IrClBr → IrCl + Br (gas phase) / PBE0-D3(BJ)//ωB97X-D3(BJ) (remark: not checked against measurements; includes a large, rough spin-orbit shift) / BDE(0 K): 3.52 eV
CoOI₂ → CoI₂ + O (gas phase) / r2SCAN-D4//ωB97X-D3(BJ) (remark: not checked against measurements; a ground state's spin is unsure; an electronic state is unsure) / BDE(0 K): 2.52 eV
gas-phase dissociation GaEtCl2 → GaEtCl + Cl / PBE0-D3(BJ)//ωB97X-D3(BJ) (remark: not checked against measurements) / BDE(0 K): 4.30 eV
gas-phase dissociation Si2H5(NiPr2) → SiH3SiH2NCH(CH3)2 + iPr, parent molecule: (diisopropylamino)disilane / r2SCAN-D4//ωB97X-D3(BJ) (remark: not checked against measurements) / BDE(0 K): 2.96 eV
gas-phase dissociation Bi(OMe)3 → Bi(OMe)2 + OCH3 / ωB97M-V//ωB97X-D3(BJ) (remark: not checked against measurements) / BDE(0 K): 2.72 eV
the gas-phase dissociation SiF3(NH2) → SiF2(NH2) + F / ωB97M-V//ωB97X-D3(BJ) (remark: not checked against measurements) / BDE(0 K): 7.04 eV
gas-phase dissociation InMe(NH2)2 → InMe(NH2) + NH2 / r2SCAN-D4//ωB97X-D3(BJ) (remark: not checked against measurements) / BDE(0 K): 2.89 eV
the gas-phase dissociation MoO2(OH)2 → MoO2(OH) + OH / r2SCAN-D4//ωB97X-D3(BJ) (remark: not checked against measurements) / BDE(0 K): 4.68 eV